Computed values

HfNiGe2 (P4/nmm)
functional: r2SCAN
bulk modulus B: 136 GPa

CaPtP (P213, no. 198)
functional: HSE06
near-Fermi-level density of states (DOS, window half-width ≈ 0.4 eV): 0.256 states/eV per atom

Hf4SeS (P-6m2), neutral O interstitial, 24-atom cell
functional: r2SCAN
near-Fermi-level density of states (DOS, window half-width ≈ 0.4 eV): 0.420 states/eV per atom

CsK4H5 (C2/m)
functional: PBEsol
bulk modulus B: 13 GPa

Mg2TiO4 (Pbam)
functional: r2SCAN0
theoretical largest eigenvalue gap in the neighborhood of the Fermi level: 5.329 eV
theoretical HOMO-LUMO gap: 5.329 eV

MnS2 (R-3m, no. 166)
functional: r2SCAN+rVV10
highest spin magnetic moment among all atomic sites: 3.107 Bohr magnetons
M_orb for the most magnetic atomic species: 0.003 Bohr magnetons
experiment: MnS2 (pyrite, Pa-3): ordered moment 5 μB (for Mn)

InBi (P2/m, no. 10)
functional: PBEsol
theoretical VBM–CBM gap: 0.00 eV

Ba2SrAg (Pnma, no. 62), (010) face, 11.1 Å slab
functional: HSE06
electron work function: 2.32 eV